Computed values

| compound | space group | method | result | observed |
|---|---|---|---|---|
| SnCaS2 | P21/c, no. 14 | r2SCAN shifted to the HSE06 gap | refractive index for 589 nm light polarised parallel to the b-axis 3.51; refractive index at 589 nm at 26° to the c axis 3.70; 589 nm refractive index along an indicatrix axis inclined at 22° to a 3.86 | - |
| AuRh2Ta2 | P4/mbm, no. 127 | r2SCAN meta-GGA | formation energy -0.4 eV per atom | - |
| Be2GeSiP4 | I-4, no. 82 | r2SCAN meta-GGA | rate of change of the band gap with pressure -18.3 meV/GPa; theoretical band gap volume deformation potential 1.75 eV; theoretical dE_g^dir/d ln V 2.42 eV; inverse volume compressibility 95.4 GPa | - |
| GaY | Cmcm, no. 63 | r2SCAN meta-GGA | Im ε_inter at ħω = 3 eV 9.8; Im ε_inter at ħω = 5 eV 11 | - |
| AmCuOSe | P4/nmm, no. 129 | r2SCAN meta-GGA | absorption cross section per unit volume of a small sphere in water from 400 to 700 nm 3.8 μm²/μm³; absorption cross section per unit volume of a small sphere in water from 700 to 1350 nm 4.9 μm²/μm³ | - |
| ZnMg6Sb | Amm2, no. 38 | r2SCAN meta-GGA | spectral width of the hyperbolic regime 0.00 eV; average interband contribution to Im(ε) in the 800–2500 nm range 76 | - |
| Ga4AgPd | Fddd, no. 70 | r2SCAN meta-GGA | occupation n_4d per Pd atom 9.2; normalized first moment of the occupied Pd 4d projected density of states about E_F -3.84 eV; occupation n_4d per Ag atom 9.6; normalized first moment of the occupied Ag 4d projected density of states about E_F -5.90 eV; occupation n_4s per Ga atom 1.2; normalized first moment of the occupied Ga 4s projected density of states about E_F -6.48 eV | - |
| Ag2ZrSc3 | P4/mmm, no. 123 | r2SCAN meta-GGA | formation energy -0.2 eV per atom | - |
| Al4Pt3La2Si | P-4m2, no. 115 | r2SCAN meta-GGA | Im ε_inter at ħω = 0.5 eV 70; Im ε_inter at ħω = 0.75 eV 50; Im ε_inter at ħω = 1 eV 41; Im ε_inter at ħω = 1.25 eV 23; Im ε_inter at ħω = 1.5 eV 19; Im ε_inter at ħω = 2 eV 17 | - |
| NaH3Se2O6 (sodium trihydrogen selenite) | P21/c, no. 14 | HSE06 hybrid DFT | theoretical bandgap 5.7 eV | optical gap = 4.95 eV (α, single crystal, 293 K, optical absorption edge) |
| InSe2 | Cmcm, no. 63 | r2SCAN meta-GGA | mean In Bader volume 17.3 Å^3; mean Se Bader volume 28.4 Å^3 | - |
| C12H10N2O4SZn | C2/c, no. 15 | r2SCAN+rVV10 | intralayer electron effective mass 5.7 m_e; conduction-band density-of-states effective mass 13 m_e; N_C (300 K) 1.2e+21 per cm³; CB1–CB2 separation 0.00 eV; hole effective mass m_h* 2.2 m_e; in-plane hole effective mass 1.5 m_e | - |
| Ga6B5O15F3 | P63/m, no. 176 | r2SCAN meta-GGA | rigidity modulus 80.1 GPa; modulus of elasticity in tension 204 GPa; Poisson's ratio 0.28; ρ 4.55 g cm⁻³; inverse volume compressibility 152 GPa; Ranganathan–Ostoja-Starzewski anisotropy index 0.20 | - |
| AuMnO3 | P21/m, no. 11 | HSE06 hybrid DFT | theoretical bandgap 2.8 eV | - |
| Mn6GeSi | Amm2, no. 38 | r2SCAN meta-GGA | total magnetic moment per atom 0.6 Bohr magnetons per atom | - |
| SrY2Zn3 | P4/mmm | r2SCAN meta-GGA | Im ε_inter at ħω = 0.5 eV 58; Im ε_inter at ħω = 0.75 eV 29; Im ε_inter at ħω = 1 eV 25; Im ε_inter at ħω = 1.25 eV 20; Im ε_inter at ħω = 1.5 eV 19; Im ε_inter at ħω = 2 eV 14 | - |